Calculated properties

Crystal & Symmetry & System & Method & Mean electron effective mass [m_e] \\
\hline
GePS3 & Pc & on the lattice of SnPS3 & DFT (r2SCAN) & 0.80 \\
rhombohedral ordered In0.5GaAl0.5S3 & R3, No. 146 & - & DFT (PBEsol) & 0.11 \\
CsCl-type CsBr & Pm-3m & at 1 GPa & SCAN & 0.52 \\
rhombohedral ordered GaP0.8As0.2 & R3m, No. 160 & uniaxial strain ε = -0.8% along [1-100] & DFT (PBEsol) & 0.33 \\